{"compound": "reduced-density amorphous InGaZnO4 (ρ = 5.24 g cm⁻³)", "system": "Ga atom (with a share of the trapped electrons; neighbours O at 1.84, 1.91 and 1.91 Å; nearest metal In at 2.67 Å; 1.42 Å from the defect) at an O vacancy (charge 0; the missing O was bonded to 1 In, 1 Ga and 1 Zn; nearest metals In at 1.4 Å, Ga at 1.4 Å, Zn at 2.6 Å, Zn at 3.4 Å and Zn at 3.5 Å)", "method": "HSE06 on r2SCAN geometries", "remark": "such values missed their lab check; a learned potential made the glass", "⁷¹Ga quadrupole coupling constant (C_Q) [MHz]": -17.9, "asymmetry ηQ of the quadrupole coupling tensor": 0.63}
{"compound": "amorphous phase of In-Ga-Zn-O with 1:2:1 cation stoichiometry", "system": "Ga atom (bonded to 4 O; 3.18 Å from the defect) at interstitial H (charge -1; as a hydroxyl; nearest metals Zn at 2.5 Å, Zn at 2.5 Å, Zn at 2.5 Å, Ga at 3.2 Å and Ga at 3.2 Å)", "method": "LAK on r2SCAN geometries", "remark": "such values missed their lab check; a learned potential made the glass; metals trap two of the electrons, and in HSE06 such forms are almost never as stable as charge +1; includes a lasting rearrangement of the glass", "⁷¹Ga quadrupole coupling constant (C_Q) [MHz]": 14.6}
{"compound": "amorphous In-Ga-Zn oxide (In:Ga:Zn = 4:2:3)", "system": "Ga atom (bonded to 4 O at 1.81 to 1.92 Å), defect-free, quenched sample 5", "method": "HSE06 on r2SCAN geometries", "remark": "such values missed their lab check; a learned potential made the glass", "⁷¹Ga quadrupole coupling constant (C_Q) [MHz]": -20.4}
{"compound": "amorphous In-Ga-Zn oxide (In:Ga:Zn = 3:2:1)", "system": "Ga atom (bonded to 4 O at 1.81 to 1.90 Å), defect-free, quenched sample 2", "method": "LAK on r2SCAN geometries", "remark": "such values missed their lab check; a learned potential made the glass", "⁷¹Ga quadrupole coupling constant (C_Q) [MHz]": 17.7}
{"compound": "Ga2O3 (amorphous)", "system": "Ga atom (bonded to 5 O at 1.86 to 1.98 Å), defect-free, quenched sample 3", "method": "r2SCAN with semicore states", "remark": "such values missed their lab check; a learned potential made the glass", "⁷¹Ga quadrupole coupling constant (C_Q) [MHz]": 11.1}
{"compound": "amorphous In-Ga-Zn oxide (In:Ga:Zn = 2:1:1)", "system": "Ga atom (bonded to 4 O; 2.73 Å from the defect) at interstitial H (charge +1; as a hydroxyl; nearest metals Ga at 2.3 Å, Zn at 2.5 Å, In at 2.7 Å, Ga at 2.7 Å and Zn at 2.8 Å)", "method": "r2SCAN", "remark": "such values missed their lab check; a learned potential made the glass", "⁷¹Ga quadrupole coupling constant (C_Q) [MHz]": 16.7, "asymmetry ηQ of the quadrupole coupling tensor": 0.73}
{"compound": "amorphous phase of In-Ga-Zn-O with 3:1:1 cation stoichiometry", "system": "Ga atom (bonded to 4 O at 1.86 to 1.91 Å), defect-free, quenched sample 1", "method": "r2SCAN", "remark": "such values missed their lab check; a learned potential made the glass; the sign means little, as η is near 1", "⁷¹Ga quadrupole coupling constant (C_Q) [MHz]": -8.8, "asymmetry ηQ of the quadrupole coupling tensor": 0.90}
{"compound": "amorphous phase of In-Ga-Zn-O with 1:3:6 cation stoichiometry", "system": "Ga atom (with a share of the trapped electrons; neighbours O at 1.86, 1.89 and 1.97 Å; nearest metal Ga at 2.58 Å; 1.31 Å from the defect) at an O vacancy (charge 0; the missing O was bonded to 2 Ga and 1 Zn; nearest metals Ga at 1.3 Å, Ga at 1.3 Å, Zn at 3.0 Å, Zn at 3.0 Å and Zn at 3.5 Å)", "method": "r2SCAN", "remark": "such values missed their lab check; a learned potential made the glass; includes a lasting rearrangement of the glass", "⁷¹Ga quadrupole coupling constant (C_Q) [MHz]": 17.6, "asymmetry ηQ of the quadrupole coupling tensor": 0.48}
{"compound": "a-In-Ga-O (cation ratio In:Ga = 1:5)", "system": "Ga atom (bonded to 4 O; 3.39 Å from the defect) at an O vacancy (charge +2; the missing O was bonded to 3 Ga; nearest metals Ga at 2.1 Å, Ga at 2.6 Å, Ga at 2.7 Å, Ga at 3.1 Å and Ga at 3.4 Å)", "method": "r2SCAN", "remark": "such values missed their lab check; a learned potential made the glass; includes a lasting rearrangement of the glass", "⁷¹Ga quadrupole coupling constant (C_Q) [MHz]": 15.4, "asymmetry ηQ of the quadrupole coupling tensor": 0.79}
{"compound": "a-In-Ga-O (cation ratio In:Ga = 1:1)", "system": "Ga atom (bonded to 4 O; to 5 O without the defect; 3.56 Å from the defect) at interstitial H (charge +1; as a hydroxyl; nearest metals In at 2.7 Å, In at 2.7 Å, In at 2.7 Å, Ga at 3.0 Å and In at 3.3 Å)", "method": "r2SCAN", "remark": "such values missed their lab check; a learned potential made the glass", "⁷¹Ga quadrupole coupling constant (C_Q) [MHz]": 15.2, "asymmetry ηQ of the quadrupole coupling tensor": 0.74}
{"compound": "amorphous In-Ga-Zn oxide (In:Ga:Zn = 1:3:2)", "system": "Ga atom (with a share of the trapped electrons; neighbours O at 1.84, 1.89 and 1.91 Å; nearest metal In at 2.70 Å; 1.37 Å from the defect) at an O vacancy holding one H (charge -1; as H on metal; the missing O was bonded to 3 Ga; nearest metals Ga at 1.4 Å, In at 2.1 Å, Zn at 2.4 Å, Ga at 3.3 Å and Ga at 3.4 Å)", "method": "LAK on r2SCAN geometries", "remark": "such values missed their lab check; a learned potential made the glass; metals trap two of the electrons, and in HSE06 such forms are almost never as stable as charge +1", "⁷¹Ga quadrupole coupling constant (C_Q) [MHz]": 15.1, "asymmetry ηQ of the quadrupole coupling tensor": 0.69}
{"compound": "amorphous phase of In-Ga-Zn-O with 2:2:1 cation stoichiometry", "system": "Ga atom (bonded to 4 O at 1.81 to 1.89 Å) (the higher in coupling of 2 such), defect-free, quenched sample 6", "method": "r2SCAN with semicore states", "remark": "such values missed their lab check; a learned potential made the glass", "⁷¹Ga quadrupole coupling constant (C_Q) [MHz]": 23.4}
{"compound": "a-Ga-Zn-O (cation ratio Ga:Zn = 2:1)", "system": "Ga atom (bonded to 5 O at 1.88 to 2.17 Å), defect-free, quenched sample 1", "method": "LAK on r2SCAN geometries", "remark": "such values missed their lab check; a learned potential made the glass", "⁷¹Ga quadrupole coupling constant (C_Q) [MHz]": -11.6}
{"compound": "amorphous In-Ga-Zn oxide (In:Ga:Zn = 1:1:2)", "system": "Ga atom (bonded to 4 O; 3.37 Å from the defect) at interstitial H (charge +1; as a hydroxyl; nearest metals Ga at 2.5 Å, Zn at 2.6 Å, Zn at 2.6 Å, Ga at 2.7 Å and In at 2.7 Å)", "method": "LAK on r2SCAN geometries", "remark": "such values missed their lab check; a learned potential made the glass", "⁷¹Ga quadrupole coupling constant (C_Q) [MHz]": 7.5}
{"compound": "a-Ga-Zn-O (cation ratio Ga:Zn = 1:1)", "system": "Ga atom (neighbours O at 1.78, 1.84 and 1.85 Å; H at 1.67 Å; nearest metal Ga at 2.76 Å; 1.67 Å from the defect) at an O vacancy holding one H (charge +1; as H on metal; the missing O was bonded to 3 Ga; nearest metals Ga at 1.7 Å, Ga at 2.0 Å, Ga at 2.7 Å, Zn at 3.2 Å and Zn at 3.2 Å)", "method": "r2SCAN", "remark": "such values missed their lab check; a learned potential made the glass", "⁷¹Ga quadrupole coupling constant (C_Q) [MHz]": 19.8, "asymmetry ηQ of the quadrupole coupling tensor": 0.88}
{"compound": "amorphous phase of In-Ga-Zn-O with 2:3:1 cation stoichiometry", "system": "Ga atom (neighbours O at 1.78, 1.94 and 1.95 Å; H at 1.54 Å; nearest metal Ga at 3.08 Å; 1.54 Å from the defect) at interstitial H (charge -1; as H on metal; nearest metals Ga at 1.5 Å, Ga at 1.9 Å, Ga at 3.1 Å, Ga at 3.6 Å and In at 3.8 Å)", "method": "r2SCAN", "remark": "such values missed their lab check; a learned potential made the glass; usually not the lowest form at this charge; includes a lasting rearrangement of the glass", "⁷¹Ga quadrupole coupling constant (C_Q) [MHz]": -26.1, "asymmetry ηQ of the quadrupole coupling tensor": 0.88}